First-principles data

At the GFN1-xTB (tight binding) level, Ge2C3 [R3m] (-1% biaxial strain in the (0001) plane) shows a density of states N(E) averaged over approximately E_F ± 0.2 eV of 0.179 states/eV per atom, an energy difference ΔE with respect to the unstrained lattice of 3.043 meV per atom and an average in-plane stress (tensile positive) of -4.441 GPa.

At the r²SCAN level, orthorhombic TiNiAl2 intermetallic [Pmc2_1] shows a density of states N(E) averaged over approximately E_F ± 0.2 eV of 0.716 states/eV per atom.

According to LDA, rhombohedral InGaO2 (indium gallium oxide) [R3m] has a density of states N(E) averaged over approximately E_F ± 0.2 eV of 0.120 states/eV per atom.

According to PBE, NiCu2Zn [P4/mmm] has a density of states N(E) averaged over approximately E_F ± 0.2 eV of 0.278 states/eV per atom and a Fermi velocity averaged over the Fermi surface of 6.363 10⁵ m/s.

According to PBE, bcc columbium (under 4 GPa pressure) has a density of states N(E) averaged over approximately E_F ± 0.2 eV of 1.508 states/eV per atom and a Fermi velocity averaged over the Fermi surface of 5.637 10⁵ m/s.

At the PBE level, cubic SnH2 (tin hydride) [Fm-3m] shows a density of states N(E) averaged over approximately E_F ± 0.2 eV of 0.220 states/eV per atom and a Fermi velocity averaged over the Fermi surface of 9.527 10⁵ m/s.

At the PW91 level, orthorhombic cobalt monoarsenide [Pnma] shows a density of states N(E) averaged over approximately E_F ± 0.2 eV of 0.597 states/eV per atom, a spin polarization P close to the Fermi level of 14.37 % and a maximum site-projected spin moment of 0.257 μB.

At the r²SCAN level, monoclinic Ta4Ru2N3 (tantalum ruthenium nitride) [C2/m] shows a density of states N(E) averaged over approximately E_F ± 0.2 eV of 0.560 states/eV per atom.

At the r²SCAN level, orthorhombic PtNiCu2Al4 intermetallic [Pmmm] ((001) plane strained biaxially by -1%) shows a density of states N(E) averaged over approximately E_F ± 0.2 eV of 0.233 states/eV per atom, an energy difference ΔE with respect to the unstrained lattice of 1.043 meV per atom and an average in-plane stress (tensile positive) of -1.168 GPa.

At the LAK level, orthorhombic Pb2SnSiGe4 [Amm2] ((010) plane strained biaxially by +1.5%) (remark: doubtful: the average over energy may be far from the value at the Fermi level itself, and can even change the other way) shows a density of states N(E) averaged over approximately E_F ± 0.2 eV of 0.068 states/eV per atom.

In the lab, MnCo2Ge (Fm-3m) at ambient pressure shows an ordered moment of 3.61 μB (for Mn, spin moment, neutron scattering). According to PBEsol, cubic MnCo2Ge (manganese cobalt germanide) [Fm-3m] (under 8 GPa pressure) has a density of states N(E) averaged over approximately E_F ± 0.2 eV of 0.304 states/eV per atom, a Fermi velocity averaged over the Fermi surface of 5.262 10⁵ m/s, a spin polarization P close to the Fermi level of 96.08 % and a maximum site-projected spin moment of 2.961 μB.

At the PBE level, tetragonal CoNi2Si6 (cobalt nickel silicide) [I4/mmm] (under 4.5 GPa pressure) shows a density of states N(E) averaged over approximately E_F ± 0.2 eV of 0.139 states/eV per atom.

At the revPBE level, cubic LiCdIn2 intermetallic [F-43m] (in the unit cell of LiMgIn2) (remark: doubtful) shows a density of states N(E) averaged over approximately E_F ± 0.2 eV of 0.493 states/eV per atom and a Fermi velocity averaged over the Fermi surface of 9.839 10⁵ m/s.

According to rev-vdW-DF2, monoclinic WMo2 intermetallic [C2/m] (sheared by +5.4% between the [010] and [001] axes) has a density of states N(E) averaged over approximately E_F ± 0.2 eV of 0.577 states/eV per atom.

At the PBE level, cubic NbRuSi (niobium ruthenium silicide) [F-43m] shows a density of states N(E) averaged over approximately E_F ± 0.2 eV of 1.240 states/eV per atom and a Fermi velocity averaged over the Fermi surface of 3.073 10⁵ m/s.

According to SCAN, RuB2-type osmium diboride (under 12 GPa pressure) has a density of states N(E) averaged over approximately E_F ± 0.2 eV of 0.178 states/eV per atom.

At the LAK level, tetragonal Pt6GaPb intermetallic [P4/mmm] ((100) plane strained biaxially by +1.5%) shows a density of states N(E) averaged over approximately E_F ± 0.2 eV of 0.496 states/eV per atom.

At the LDA level, monoclinic NiCu intermetallic [C2/m] (-1.2% uniaxial strain parallel to [010]) (remark: doubtful) shows a density of states N(E) averaged over approximately E_F ± 0.2 eV of 1.027 states/eV per atom.

At the PBEsol level, a two-dimensional structure of Zn2SeTe shows a density of states N(E) averaged over approximately E_F ± 0.2 eV of 0.276 states/eV per atom.

At the r²SCAN level, orthorhombic ZrGeSi [F222] shows a density of states N(E) averaged over approximately E_F ± 0.2 eV of 0.314 states/eV per atom.

According to LDA, Ti5Al2C3 [R-3m] (-2% biaxial strain in the (0001) plane) has a density of states N(E) averaged over approximately E_F ± 0.2 eV of 0.355 states/eV per atom.

At the optB88-vdW level, orthorhombic Zr2NbN3 (zirconium niobium nitride) [Immm] shows a density of states N(E) averaged over approximately E_F ± 0.2 eV of 0.359 states/eV per atom.

According to r2SCAN+rVV10, orthorhombic MnFeCoNi intermetallic [Pmm2] ((001) plane strained biaxially by +1.6%) has a density of states N(E) averaged over approximately E_F ± 0.2 eV of 0.770 states/eV per atom, a Fermi velocity averaged over the Fermi surface of 3.289 10⁵ m/s, a spin polarization P close to the Fermi level of -54.55 % and a maximum site-projected spin moment of 3.281 μB.

According to LDA, MoCr2Sn6 [C222] has a density of states N(E) averaged over approximately E_F ± 0.2 eV of 0.757 states/eV per atom, a spin polarization P close to the Fermi level of 27.16 % and a maximum site-projected spin moment of 2.827 μB.

According to revTPSS, orthorhombic TaTi2Al6 intermetallic [C222] has a density of states N(E) averaged over approximately E_F ± 0.2 eV of 1.075 states/eV per atom.

At the PBEsol level, orthorhombic Au3Cu4 intermetallic [Imm2] ((001) plane strained biaxially by -2%) shows a density of states N(E) averaged over approximately E_F ± 0.2 eV of 0.283 states/eV per atom and an energy difference ΔE with respect to the unstrained lattice of 5.754 meV per atom.

According to LDA, trigonal YMoSe3 (yttrium molybdenum selenide) [P3m1] has a density of states N(E) averaged over approximately E_F ± 0.2 eV of 0.881 states/eV per atom and a maximum site-projected spin moment of 0.000 μB.

At the revPBE level, cubic wolfram [Im-3m] shows a density of states N(E) averaged over approximately E_F ± 0.2 eV of 0.456 states/eV per atom and a Fermi velocity averaged over the Fermi surface of 7.930 10⁵ m/s.

According to PBE, monoclinic Hf2TiMoSi4 (hafnium titanium molybdenum silicide) [Pm] ((001) plane strained biaxially by -1%) has a density of states N(E) averaged over approximately E_F ± 0.2 eV of 0.517 states/eV per atom, an energy difference ΔE with respect to the unstrained lattice of 2.682 meV per atom and an average in-plane stress (tensile positive) of -2.667 GPa.

At the PBE level, tetragonal Pd5TlAs (palladium thallium arsenide) [P4/mmm] (+2% uniaxial strain parallel to [100]) shows a density of states N(E) averaged over approximately E_F ± 0.2 eV of 0.166 states/eV per atom.

According to PBE, hexagonal BaTl2 intermetallic [P6_3/mmc] (+1.5% (0001) biaxial strain, out-of-plane dimension fixed) (remark: doubtful) has a density of states N(E) averaged over approximately E_F ± 0.2 eV of 0.194 states/eV per atom.

At the PBEsol level, trigonal PbSi4C4Sn [P3m1] shows a density of states N(E) averaged over approximately E_F ± 0.2 eV of 0.189 states/eV per atom.